First-principles data

Formula, Symmetry, System, Theory, Result
anatase (TiO2), -, "hydrogen substitutional on oxygen (HO), 5% H substitution", r²SCAN, "a-axis lattice constant 3.793 Å; lattice parameter c 9.513 Å; ⟨d_NN⟩ (dopant site, 3-fold coordination) 2.046 Å; lattice volume change on a per-atom basis 0.077 %"
AlMnB, #12, -, r²SCAN, a-axis lattice constant 7.531 Å; b-axis lattice constant 2.928 Å; lattice parameter c 5.599 Å; mass density 4.990 g/cc; mean nearest-neighbour (NN) spacing 1.981 Å; β angle of the conventional unit cell 91.42 degrees